Relaxed structures from a DFT study of the ligand transfer Cl* + Zn(CH3)2 → CH3* + ZnCl(CH3), which hands CH3 to a top Cu atom (originally bonded to 3 Cl) on CuCl(110)

They can include metastable forms and reference structures, such as a clean host or a free molecule. Learned potentials proposed many of the starting structures, and made any amorphous part.

A slab (C2Cl40Cu40H6Zn), relaxed in r2SCAN+rVV10 with the first 32 atoms held:
89
Lattice="13.0353 0 0 -4.3451 12.2898 0 0 0 25" pbc="T T F"
Cl 12.092 0.632 6
Cl 7.573 3.756 6.148
Cl -0.889 9.803 6.06
Cl 0.627 3.82 6.333
Cl 3.107 6.953 6.313
Cl 5.099 0.715 6.448
Cl 9.608 7.147 6.45
Cl 5.309 10.296 6.463
Cu 8.016 5.711 7.099
Cu 1.366 5.764 7.077
Cu 10.294 0.225 7.223
Cu 11.758 2.483 7.181
Cu 5.871 2.699 7.224
Cu 3.611 8.974 7.188
Cu -2.691 9.455 7.329
Cu -1.094 11.67 7.266
Cu 2.145 3.43 7.918
Cu 6.045 8.844 7.964
Cu 6.531 0.424 8.143
Cu -1.965 7.074 8.071
Cl 1.945 0.923 8.221
Cl 4.275 4.064 8.2
Cu 4.342 6.754 8.201
Cu 12.612 0.35 8.257
Cu 8.169 3.28 8.26
Cl 10.572 4.003 8.264
Cu -0.366 9.421 8.283
Cl 8.449 10.142 8.255
Cl 1.986 10.181 8.281
Cl 8.697 0.835 8.622
Cl 6.624 6.789 8.587
Cl 0.17 7.002 8.607
Cu 11.773 2.806 9.734
Cu 3.258 9.018 9.745
Cu 5.495 2.914 9.753
Cu -1.202 12.188 9.843
Cu -3.195 9.338 9.852
Cl 0.965 3.753 10.016
Cl 5.41 9.912 10.104
Cl 5.344 0.691 10.247
Cl 9.874 6.974 10.187
Cl 3.24 6.81 10.268
Cl 11.864 0.649 10.38
Cl 7.58 3.813 10.376
Cl -1.038 9.961 10.387
Cu 1.097 5.926 10.752
Cu 7.856 6.093 10.763
Cu 5.34 12.074 10.768
Cl 4.261 3.781 11.833
Cl 2.219 0.851 11.908
Cl 11.061 3.894 11.937
Cl 2.369 9.841 11.945
Cl 8.688 10.022 11.932
Cu 1.812 3.588 12.088
Cu 6.333 9.621 12.113
Cl 6.323 7.024 12.177
Cl 8.385 0.834 12.253
Cu 10.531 6.273 12.281
Cl -0.135 7.057 12.285
Cu 1.769 12.005 12.314
Cu 8.908 4.103 12.398
Cu 3.989 5.955 12.399
Cu 0.148 0.326 12.465
Cu 0.219 9.662 12.483
Cu 9.721 8.582 13.234
Cu -0.672 11.942 13.221
Cu -0.528 2.666 13.32
Cu 5.769 2.988 13.292
Cu 1.57 5.881 13.276
Cu 8.176 6.427 13.268
Cu 5.269 11.67 13.362
Cl 11.656 0.705 14.006
Cl -1.39 9.967 13.994
Cl 5.332 0.917 14.093
Cl 7.482 4.13 14.085
Cl 3.263 7.122 14.149
Cl 1.168 3.821 14.21
Cu 3.485 9.594 14.208
Cl 5.786 9.738 14.291
Cl 10 6.803 14.499
H 1.411 9.358 14.971
H 8.676 1.655 15.217
Zn 3.251 11.65 15.365
C 2.019 10.017 15.601
H 1.295 10.791 15.901
C 8.49 0.936 16.015
H 9.443 0.68 16.482
H 2.306 9.471 16.501
H 7.855 1.419 16.763

A slab (C2Cl40Cu40H6Zn), relaxed in r2SCAN+rVV10 with the first 32 atoms held:
89
Lattice="13.0353 0 0 -4.3451 12.2898 0 0 0 25" pbc="T T F"
Cl 12.092 0.632 6
Cl 7.573 3.756 6.148
Cl -0.889 9.803 6.06
Cl 0.627 3.82 6.333
Cl 3.107 6.953 6.313
Cl 5.099 0.715 6.448
Cl 9.608 7.147 6.45
Cl 5.309 10.296 6.463
Cu 8.016 5.711 7.099
Cu 1.366 5.764 7.077
Cu 10.294 0.225 7.223
Cu 11.758 2.483 7.181
Cu 5.871 2.699 7.224
Cu 3.611 8.974 7.188
Cu -2.691 9.455 7.329
Cu -1.094 11.67 7.266
Cu 2.145 3.43 7.918
Cu 6.045 8.844 7.964
Cu 6.531 0.424 8.143
Cu -1.965 7.074 8.071
Cl 1.945 0.923 8.221
Cl 4.275 4.064 8.2
Cu 4.342 6.754 8.201
Cu 12.612 0.35 8.257
Cu 8.169 3.28 8.26
Cl 10.572 4.003 8.264
Cu -0.366 9.421 8.283
Cl 8.449 10.142 8.255
Cl 1.986 10.181 8.281
Cl 8.697 0.835 8.622
Cl 6.624 6.789 8.587
Cl 0.17 7.002 8.607
Cu 11.819 2.787 9.708
Cu 5.532 2.932 9.726
Cu 3.267 9.069 9.775
Cu -3.207 9.333 9.859
Cu -1.297 12.121 9.857
Cl 0.993 3.74 10.044
Cl 5.431 9.905 10.134
Cl 5.306 0.707 10.203
Cl 9.856 6.967 10.183
Cl 3.24 6.845 10.262
Cl 11.861 0.627 10.38
Cl 7.589 3.819 10.367
Cl -1.048 9.926 10.4
Cu 1.114 5.92 10.743
Cu 5.268 12.091 10.73
Cu 7.859 6.092 10.815
Cl 11.026 3.897 11.844
Cl 2.228 0.781 11.938
Cl 4.442 3.703 11.901
Cl 2.226 10.04 11.892
Cu 2.164 3.693 12.033
Cl 8.625 9.939 11.958
Cl 6.319 6.978 12.244
Cu 6.258 9.465 12.203
Cu 6.063 0.363 12.288
Cl 8.441 0.893 12.3
Cu 10.485 6.27 12.285
Cl -0.169 7.034 12.263
Cu 0.149 0.173 12.429
Cu 8.899 4.008 12.409
Cu 3.849 5.81 12.351
Cu 0.162 9.542 12.568
Cu -0.853 2.493 13.203
Cu 3.891 9.471 13.21
Cu 5.362 11.618 13.249
Cu 1.481 5.794 13.334
Cu 8.166 6.32 13.328
Cu 9.72 8.545 13.276
Cu -0.64 11.926 13.257
Cu 5.645 2.787 13.698
Cl 0.935 3.682 13.946
Cl 3.149 7.214 13.938
Cl 11.68 0.525 14.031
Cl -1.437 9.94 14.038
Cl 7.512 4.019 14.1
Cl 5.376 0.656 14.378
Cl 5.697 9.741 14.438
Cl 10.007 6.74 14.518
H 3.796 3.212 14.895
H 4.85 4.677 14.972
C 4.179 4.019 15.535
H 0.489 6.393 15.899
Zn 2.646 5.071 16.08
H 4.731 3.58 16.367
C 1.146 6.089 16.72
H 1.479 7.001 17.222
H 0.54 5.513 17.424

A slab (C2Cl40Cu40H6Zn), relaxed in r2SCAN+rVV10 with the first 32 atoms held:
89
Lattice="13.0353 0 0 -4.3451 12.2898 0 0 0 25" pbc="T T F"
Cl 12.092 0.632 6
Cl 7.573 3.756 6.148
Cl -0.889 9.803 6.06
Cl 0.627 3.82 6.333
Cl 3.107 6.953 6.313
Cl 5.099 0.715 6.448
Cl 9.608 7.147 6.45
Cl 5.309 10.296 6.463
Cu 8.016 5.711 7.099
Cu 1.366 5.764 7.077
Cu 10.294 0.225 7.223
Cu 11.758 2.483 7.181
Cu 5.871 2.699 7.224
Cu 3.611 8.974 7.188
Cu -2.691 9.455 7.329
Cu -1.094 11.67 7.266
Cu 2.145 3.43 7.918
Cu 6.045 8.844 7.964
Cu 6.531 0.424 8.143
Cu -1.965 7.074 8.071
Cl 1.945 0.923 8.221
Cl 4.275 4.064 8.2
Cu 4.342 6.754 8.201
Cu 12.612 0.35 8.257
Cu 8.169 3.28 8.26
Cl 10.572 4.003 8.264
Cu -0.366 9.421 8.283
Cl 8.449 10.142 8.255
Cl 1.986 10.181 8.281
Cl 8.697 0.835 8.622
Cl 6.624 6.789 8.587
Cl 0.17 7.002 8.607
Cu 11.841 2.851 9.731
Cu 3.317 8.957 9.665
Cu 5.389 2.972 9.854
Cu -3.217 9.361 9.873
Cu -1.238 12.182 9.863
Cl 1.01 3.725 10.058
Cl 5.45 9.852 10.14
Cl 5.31 0.706 10.232
Cl 9.816 7 10.163
Cl 7.545 3.869 10.341
Cl 3.279 6.791 10.289
Cl 11.875 0.666 10.375
Cl -1.058 9.954 10.399
Cu 1.138 5.908 10.72
Cu 5.404 12.019 10.713
Cu 7.778 6.148 10.792
Cl 2.314 9.879 11.771
Cl 2.141 0.791 11.933
Cl 11.034 3.934 11.852
Cl 8.388 0.985 12.029
Cl 4.433 3.745 11.957
Cl 8.652 9.99 12.003
Cu 2.186 3.704 12.068
Cu 10.529 6.279 12.227
Cl -0.168 7.071 12.205
Cu 6.276 9.66 12.221
Cu 8.829 4.191 12.295
Cl 6.316 6.999 12.321
Cu 1.55 11.951 12.306
Cu 0.061 0.251 12.494
Cu 3.842 5.82 12.484
Cu 0.219 9.556 12.544
Cu -0.858 11.84 13.246
Cu -0.779 2.606 13.275
Cu 1.422 5.802 13.285
Cu 8.221 6.492 13.263
Cu 9.783 8.58 13.271
Cu 5.06 11.763 13.3
Cl 11.537 0.657 14.02
Cl 1.002 3.725 14.03
Cu 2.683 9.604 13.991
Cl 5.194 0.786 14.111
Cl 3.041 7.187 14.068
Cl -1.358 9.846 14.101
Cl 7.837 3.731 14.208
Cu 8.202 1.478 14.298
Cl 5.457 9.847 14.273
Cl 10.029 6.725 14.483
Zn 2.829 11.761 14.945
H 1.355 9.272 15.696
C 2.134 10.019 15.894
C 8.233 0.844 16.205
H 9.165 1.426 16.213
H 2.893 9.591 16.549
H 1.585 10.786 16.463
H 4.165 12.207 16.723
H 7.488 1.378 16.795

A slab (CCl39Cu40H3), relaxed in r2SCAN+rVV10 with the first 32 atoms held:
83
Lattice="13.0353 0 0 -4.3451 12.2898 0 0 0 25" pbc="T T F"
Cl 12.092 0.632 6
Cl 7.573 3.756 6.148
Cl -0.889 9.803 6.06
Cl 0.627 3.82 6.333
Cl 3.107 6.953 6.313
Cl 5.099 0.715 6.448
Cl 9.608 7.147 6.45
Cl 5.309 10.296 6.463
Cu 8.016 5.711 7.099
Cu 1.366 5.764 7.077
Cu 10.294 0.225 7.223
Cu 11.758 2.483 7.181
Cu 5.871 2.699 7.224
Cu 3.611 8.974 7.188
Cu -2.691 9.455 7.329
Cu -1.094 11.67 7.266
Cu 2.145 3.43 7.918
Cu 6.045 8.844 7.964
Cu 6.531 0.424 8.143
Cu -1.965 7.074 8.071
Cl 1.945 0.923 8.221
Cl 4.275 4.064 8.2
Cu 4.342 6.754 8.201
Cu 12.612 0.35 8.257
Cu 8.169 3.28 8.26
Cl 10.572 4.003 8.264
Cu -0.366 9.421 8.283
Cl 8.449 10.142 8.255
Cl 1.986 10.181 8.281
Cl 8.697 0.835 8.622
Cl 6.624 6.789 8.587
Cl 0.17 7.002 8.607
Cu 5.099 2.591 9.653
Cu 11.92 2.875 9.716
Cu 3.226 8.92 9.677
Cu -3.13 9.519 9.85
Cu -1.264 12.125 9.849
Cl 1.037 3.74 10.089
Cl 9.877 7.062 10.134
Cl 5.436 9.882 10.138
Cl 5.367 0.496 10.251
Cl 7.447 3.822 10.339
Cl 11.826 0.679 10.366
Cl 3.366 6.81 10.352
Cl -0.98 9.911 10.438
Cu 7.806 6.197 10.608
Cu 1.291 5.913 10.745
Cu 5.282 12.069 10.748
Cu 9.172 4.307 11.547
Cl 4.352 3.719 11.587
Cl 2.169 0.76 11.904
Cl 2.345 9.924 11.903
Cl 11.223 3.912 12.035
Cl 8.68 9.939 11.954
Cu 10.742 6.328 12.131
Cu 2.239 3.566 12.24
Cl -0.024 7.049 12.235
Cu 6.283 9.376 12.172
Cl 6.394 6.9 12.275
Cu 0.1 0.12 12.402
Cl 8.408 0.754 12.357
Cu 1.761 12.091 12.475
Cu 0.264 9.691 12.621
Cu 8.388 6.571 13.027
Cu 9.933 8.631 13.248
Cu 1.631 5.786 13.334
Cu 3.978 9.329 13.291
Cu 5.376 11.509 13.262
Cu -0.675 11.959 13.31
Cu -0.633 2.402 13.396
Cu 4.536 3.448 13.768
Cl 11.678 0.457 14.057
Cl 5.197 1.104 14.055
Cl 1.006 3.722 14.091
Cl -1.355 9.958 14.101
Cl 2.916 7.413 14.298
Cl 10.065 6.69 14.383
Cl 5.841 9.653 14.435
Cu 3.854 5.493 14.596
H 5.775 3.771 15.743
C 4.712 4.024 15.673
H 4.123 3.239 16.154
H 4.605 4.91 16.337

A slab (C2Cl40Cu40H6Zn), relaxed in r2SCAN+rVV10 with the first 32 atoms held:
89
Lattice="13.0353 0 0 -4.3451 12.2898 0 0 0 25" pbc="T T F"
Cl 12.092 0.632 6
Cl 7.573 3.756 6.148
Cl -0.889 9.803 6.06
Cl 0.627 3.82 6.333
Cl 3.107 6.953 6.313
Cl 5.099 0.715 6.448
Cl 9.608 7.147 6.45
Cl 5.309 10.296 6.463
Cu 8.016 5.711 7.099
Cu 1.366 5.764 7.077
Cu 10.294 0.225 7.223
Cu 11.758 2.483 7.181
Cu 5.871 2.699 7.224
Cu 3.611 8.974 7.188
Cu -2.691 9.455 7.329
Cu -1.094 11.67 7.266
Cu 2.145 3.43 7.918
Cu 6.045 8.844 7.964
Cu 6.531 0.424 8.143
Cu -1.965 7.074 8.071
Cl 1.945 0.923 8.221
Cl 4.275 4.064 8.2
Cu 4.342 6.754 8.201
Cu 12.612 0.35 8.257
Cu 8.169 3.28 8.26
Cl 10.572 4.003 8.264
Cu -0.366 9.421 8.283
Cl 8.449 10.142 8.255
Cl 1.986 10.181 8.281
Cl 8.697 0.835 8.622
Cl 6.624 6.789 8.587
Cl 0.17 7.002 8.607
Cu 11.787 2.804 9.731
Cu 5.563 2.895 9.704
Cu 3.305 8.993 9.702
Cu -3.202 9.34 9.862
Cu -1.239 12.191 9.868
Cl 0.961 3.759 10.038
Cl 5.429 9.915 10.124
Cl 5.33 0.688 10.219
Cl 9.853 6.974 10.181
Cl 3.261 6.808 10.291
Cl 11.864 0.644 10.381
Cl 7.591 3.821 10.372
Cl -1.049 9.967 10.39
Cu 1.082 5.966 10.685
Cu 5.299 12.106 10.731
Cu 7.855 6.091 10.813
Cl 4.371 3.716 11.819
Cl 2.225 0.843 11.934
Cl 10.999 3.885 11.927
Cl 2.3 9.917 11.887
Cl 8.641 9.988 11.948
Cu 2.062 3.724 12.042
Cl 6.323 7.027 12.223
Cl -0.184 7.08 12.226
Cu 6.291 9.515 12.186
Cl 8.411 0.841 12.291
Cu 10.473 6.261 12.279
Cu 1.743 12.126 12.298
Cu 8.848 3.985 12.447
Cu 0.155 0.294 12.456
Cu 3.992 5.806 12.492
Cu 0.185 9.705 12.546
Cu 1.534 5.952 13.207
Cu 9.69 8.559 13.244
Cu -0.677 2.613 13.305
Cu 8.149 6.299 13.337
Cu 3.968 9.398 13.263
Cu 5.367 11.632 13.258
Cu -0.632 11.988 13.352
Cl 11.674 0.638 14.026
Cu 4.999 3.602 14.012
Cl 3.223 7.207 14.039
Cl -1.431 9.993 14.019
Cl 5.38 0.979 14.094
Cl 1.019 3.883 14.058
Cl 7.37 4.124 14.07
Cl 5.792 9.795 14.448
Cl 10.003 6.789 14.502
H 1.625 0.698 14.982
Zn 3.32 2.534 15.366
H 4.935 5.082 15.477
C 2.155 1.084 15.857
C 4.411 4.2 15.872
H 2.712 0.262 16.309
H 3.48 4.628 16.265
H 1.398 1.424 16.568
H 5.007 3.819 16.704

A slab (C2Cl40Cu40H6Zn), relaxed in r2SCAN+rVV10 with the first 32 atoms held:
89
Lattice="13.0353 0 0 -4.3451 12.2898 0 0 0 25" pbc="T T F"
Cl 12.092 0.632 6
Cl 7.573 3.756 6.148
Cl -0.889 9.803 6.06
Cl 0.627 3.82 6.333
Cl 3.107 6.953 6.313
Cl 5.099 0.715 6.448
Cl 9.608 7.147 6.45
Cl 5.309 10.296 6.463
Cu 8.016 5.711 7.099
Cu 1.366 5.764 7.077
Cu 10.294 0.225 7.223
Cu 11.758 2.483 7.181
Cu 5.871 2.699 7.224
Cu 3.611 8.974 7.188
Cu -2.691 9.455 7.329
Cu -1.094 11.67 7.266
Cu 2.145 3.43 7.918
Cu 6.045 8.844 7.964
Cu 6.531 0.424 8.143
Cu -1.965 7.074 8.071
Cl 1.945 0.923 8.221
Cl 4.275 4.064 8.2
Cu 4.342 6.754 8.201
Cu 12.612 0.35 8.257
Cu 8.169 3.28 8.26
Cl 10.572 4.003 8.264
Cu -0.366 9.421 8.283
Cl 8.449 10.142 8.255
Cl 1.986 10.181 8.281
Cl 8.697 0.835 8.622
Cl 6.624 6.789 8.587
Cl 0.17 7.002 8.607
Cu 11.801 2.807 9.727
Cu 5.508 2.901 9.732
Cu 3.316 9.024 9.711
Cu -3.205 9.346 9.862
Cu -1.238 12.166 9.854
Cl 0.983 3.751 10.032
Cl 5.437 9.92 10.128
Cl 5.325 0.687 10.225
Cl 9.862 6.976 10.178
Cl 3.246 6.823 10.269
Cl 11.847 0.642 10.373
Cl 7.573 3.809 10.37
Cl -1.047 9.95 10.394
Cu 1.085 5.935 10.716
Cu 5.285 12.115 10.741
Cu 7.86 6.082 10.784
Cl 2.19 0.839 11.9
Cl 4.378 3.72 11.896
Cl 11.063 3.891 11.904
Cl 2.297 9.903 11.899
Cu 2.056 3.671 12.05
Cl 8.638 9.978 11.952
Cl 6.33 7.013 12.21
Cl -0.161 7.073 12.248
Cu 6.279 9.49 12.192
Cl 8.379 0.812 12.313
Cu 10.518 6.27 12.27
Cu 1.731 12.113 12.295
Cu 0.132 0.257 12.449
Cu 8.911 4.052 12.362
Cu 3.905 5.846 12.386
Cu 0.179 9.651 12.552
Cu 9.708 8.557 13.248
Cu -0.709 11.946 13.243
Cu -0.658 2.587 13.305
Cu 1.498 5.858 13.256
Cu 8.187 6.368 13.295
Cu 3.955 9.347 13.277
Cu 5.341 11.599 13.265
Cl 11.652 0.619 14.015
Cu 5.288 3.283 14.014
Cl 7.488 4.12 14.042
Cl 3.2 7.168 14.034
Cl -1.435 9.97 14.03
Cl 5.289 0.897 14.111
Cl 1.06 3.787 14.086
Cl 10.028 6.774 14.501
Cl 5.783 9.765 14.451
H 3.857 4.282 14.866
C 4.337 3.989 15.822
Zn 5.903 2.881 16.338
H 4.559 4.944 16.305
H 3.531 3.489 16.367
H 8.015 1.575 16.566
C 7.261 1.918 17.277
H 6.845 1.045 17.783
H 7.755 2.542 18.024
